compound, case, theory, remark, defect charge stable across the Si bandgap [e]
substitutional P_Si near the interface of HfO2 with an Si(001) substrate, "d = 8.5 Å into Si, interface 1: upper Si(001)/HfO2", DFT (r2SCAN), one site in one model; shallow levels aren't counted, 1
interstitial O near the interfaces of the Si(001)/SiO2/Hf0.5Zr0.5O2 stack, "0.6 Å on the Si side of interface 1, the top Si(001) face under SiO2, coordinated by 2 Si at charge 0 and by 2 Si at charge -2", hybrid DFT (HSE06), one site in one model; shallow levels aren't counted; the defect moves or rebonds away from this site, 0.00
Si-site P complexed with H in the vicinity of the Si(001)–SiO2 interface, "Si side of interface 1, d = 2.7 Å", HISS, one site in one model; shallow levels aren't counted; includes a wider rearrangement of the stack, 0.00
Si4O5N2 on Si(001), "Si dangling bond (backed by three Si, a centre of the Pb family) with As in place of the Si near the interface, Si side of interface 1, d = 0.9 Å", HISS, one site in one model; shallow levels aren't counted, 0.00
Si on Hf's site near the interface of HfO2/SiO2 on Si(001), "0.2 Å on the a-SiO2 side of interface 3, the second one between SiO2 and HfO2, site bonded to 6 O atoms", hybrid DFT (HSE06), one site in one model; shallow levels aren't counted, 0.00